Within B2GP-PLYP-D3(BJ)//ωB97X-D3(BJ), gaseous MoO2Cl2(OMe2) (name: dichloro(dimethyl ether)dioxomolybdenum) (remark: not checked against measurements) is found to have a vertical ionisation energy (VIE) of 10.97 eV, an AIE (cation is a loosely bound fragment complex) of 9.92 eV, a VEA of 0.96 eV, an EA_ad (anion is a loosely bound fragment complex) of 2.09 eV and a VDE of the anionic complex of weakly interacting fragments of 2.90 eV.
Within r²SCAN-D4//ωB97X-D3(BJ), gaseous YCl2(NCO) (name: dichloro(isocyanato)yttrium) (remark: not checked against measurements) is found to have a vertical ionisation energy (VIE) of 10.22 eV, an IP_ad of 9.98 eV, a VEA of 1.51 eV, an adiabatic electron affinity (EA_a) of 1.62 eV and an anion vertical detachment energy of 1.80 eV.
Within ωB97M-V//ωB97X-D3(BJ), gaseous PF4 (name: phosphorus tetrafluoride) (remark: not checked against measurements) is found to have a vertical ionisation energy (VIE) of 10.61 eV, an IP_ad of 7.56 eV, a VEA of 1.68 eV, an adiabatic electron affinity (EA_a) of 3.13 eV and an anion vertical detachment energy of 4.36 eV.
gaseous HNO3 (name: nitric acid) was studied in r²SCAN-D4//ωB97X-D3(BJ) (remark: this method's mean absolute error is over its lab check's limit), where its vertical ionisation energy (VIE) equals 12.09 eV.
Within PBE0-D3(BJ)//ωB97X-D3(BJ), gaseous SiClI2 (name: chlorodiiodosilyl radical) (remark: not checked against measurements) is found to have a vertical ionisation energy (VIE) of 8.33 eV, a VEA of 2.15 eV, an adiabatic electron affinity (EA_a) of 3.04 eV and an anion vertical detachment energy of 3.57 eV.
Within PBE0-D3(BJ)//ωB97X-D3(BJ), gaseous FeCpCl(CO) (name: carbonylchloro(cyclopentadienyl)iron) (remark: not checked against measurements; a ground state's spin is unsure) is found to have a vertical ionisation energy (VIE) of 7.70 eV, an IP_ad of 7.47 eV, a VEA of 1.30 eV, an adiabatic electron affinity (EA_a) of 1.81 eV and an anion vertical detachment energy of 2.40 eV.
gaseous LuS (name: lutetium monosulfide) was studied in B2GP-PLYP-D3(BJ)//ωB97X-D3(BJ) (remark: not checked against measurements), where its vertical ionisation energy (VIE) equals 6.86 eV, its IP_ad equals 6.88 eV, its VEA equals 1.73 eV, its adiabatic electron affinity (EA_a) equals 1.82 eV and its anion vertical detachment energy equals 1.82 eV.
gaseous MoCl4(OH) (name: tetrachloro(hydroxo)molybdenum) was studied in B2GP-PLYP-D3(BJ)//ωB97X-D3(BJ) (remark: not checked against measurements), where its vertical ionisation energy (VIE) equals 8.84 eV, its IP_ad equals 8.69 eV, its VEA equals 3.47 eV, its adiabatic electron affinity (EA_a) equals 3.83 eV and its anion vertical detachment energy equals 4.01 eV.
gaseous BH3(OMe2) (name: (dimethyl ether)trihydridoboron) was studied in PBE0-D3(BJ)//ωB97X-D3(BJ) (remark: not checked against measurements), where its vertical ionisation energy (VIE) equals 10.24 eV and its IP_ad equals 8.75 eV.
Within CCSD(T)//ωB97X-D3(BJ), gaseous SiBr3 (name: tribromosilyl radical) (remark: not checked against measurements) is found to have a vertical ionisation energy (VIE) of 8.65 eV, a VEA of 2.17 eV, an adiabatic electron affinity (EA_a) of 3.13 eV and an anion vertical detachment energy of 3.84 eV.
gaseous TiCl4(AsH3) (name: (arsine)tetrachlorotitanium) was studied in B2GP-PLYP-D3(BJ)//ωB97X-D3(BJ) (remark: not checked against measurements), where its vertical ionisation energy (VIE) equals 9.95 eV, its IP_ad equals 9.28 eV, its VEA equals 2.11 eV, its adiabatic electron affinity (EA_a) equals 2.61 eV and its anion vertical detachment energy equals 2.94 eV.
gaseous BCl3(NHMe2) (name: trichloro(dimethylamine)boron) was studied in B2GP-PLYP-D3(BJ)//ωB97X-D3(BJ) (remark: not checked against measurements), where its vertical ionisation energy (VIE) equals 10.22 eV and its AIE (cation is a loosely bound fragment complex) equals 9.18 eV.